DFT results

tetragonal Sc5PdAl4 in P4/mmm
functional: DFT (PBEsol)
bulk modulus: 88 GPa

AgAlSnS4 in C2
functional: PET-OMAD-S (machine-learned potential)
bulk modulus: 32 GPa

tetragonal GdAgOSe in P4/nmm
functional: DFT (PBEsol)
bulk modulus: 83 GPa

CaPO3 in R-3
functional: DFT (PBEsol)
bulk modulus: 180 GPa

tetragonal CaAgZnSi2 in I-4m2
functional: MACE-MPA-0 (machine-learned potential)
bulk modulus: 71 GPa

BaSr3S4 in P4/mmm
functional: DFT (PBEsol)
bulk modulus: 51 GPa

hexagonal Rb2NaP in P63/mmc
functional: vdW-DF3-opt2
bulk modulus: 16 GPa

trigonal RbLiGeF6 in P312
functional: DFT (LDA)
bulk modulus: 44 GPa

BaPtTeS6 in P312
functional: MACE-MPA-0 (machine-learned potential)
bulk modulus: 38 GPa

orthorhombic WMoAuAl5 in Pmm2
functional: hybrid DFT (HSE06)
bulk modulus: 165 GPa

tetragonal ScZr4TiSi4 in P4/m
functional: hybrid DFT (HSE06)
bulk modulus: 140 GPa

Zr4IrZn3 in Pmmm
functional: PET-MAD-S 1.6 (machine-learned potential)
remark: doubtful: it relaxed to a cell whose proportions differ from the given one's by over 8%
bulk modulus: 119 GPa

tetragonal BaIn6Si2 in P4/mmm
functional: PET-OMAD-S (machine-learned potential)
bulk modulus: 43 GPa

tetragonal FePt6Cu in P4/mmm
functional: DFT (LDA)
bulk modulus: 280 GPa

tetragonal Pt4Ni4Ga in I4/mmm
functional: MACE-MPA-0 (machine-learned potential)
bulk modulus: 218 GPa

tetragonal Ga3Al2P2Sb3 in I-4m2
functional: DFT (PBEsol)
bulk modulus: 63 GPa

cubic Ag4InBi in F-43m
functional: hybrid DFT (HSE06)
bulk modulus: 69 GPa

Pt5AuP in P4/mmm
functional: DFT (r2SCAN)
bulk modulus: 232 GPa

tetragonal Sc2CoSn in P4/mmm
functional: DFT (PBEsol)
bulk modulus: 92 GPa

WAu3 in Pmmn
functional: DFT (r2SCAN)
bulk modulus: 199 GPa

Hg3Zn3Se4Te2 in P3m1
functional: PET-OMAD-S (machine-learned potential)
bulk modulus: 51 GPa

rhombohedral Rb2KAg3Bi2 in R-3m
functional: MACE-MPA-0 (machine-learned potential)
bulk modulus: 19 GPa

trigonal Ce2S2Te in P-3m1, constrained to the Lu2S2Te lattice
functional: DFT (PBEsol)
bulk modulus: 83 GPa

orthorhombic silver aluminium telluride (AgAlTe2) in Pna21
functional: DFT (PBEsol)
bulk modulus: 49 GPa

Sc4AsTe2Se in I4/mmm
functional: MACE-MPA-0 (machine-learned potential)
bulk modulus: 65 GPa

tetragonal Zr3Pt4As4 in I-42m
functional: DFT (r2SCAN)
bulk modulus: 125 GPa

ScMnSn in Pnma
functional: PET-OMat-S (machine-learned potential)
bulk modulus: 64 GPa

rhombohedral As2S2Se in R-3m, constrained to the Sc2S2Se lattice
functional: r2SCAN+D3(BJ)
bulk modulus: 30 GPa

rhombohedral Cu4In3Sn3Sb2 in R3m
functional: MACE-MPA-0 (machine-learned potential)
bulk modulus: 58 GPa

trigonal P2Te3 in P-3m1, constrained to the As2Te3 lattice
functional: rev-vdW-DF2
remark: doubtful: it relaxed to a cell whose proportions differ from the given one's by over 8%
bulk modulus: 14 GPa

triclinic Cs2AlInC4O12 in P-1
functional: SevenNet-0 (machine-learned potential)
bulk modulus: 41 GPa

trigonal Sr3Ta2TiO9 in P-3m1
functional: SevenNet-l3i5 (machine-learned potential)
bulk modulus: 163 GPa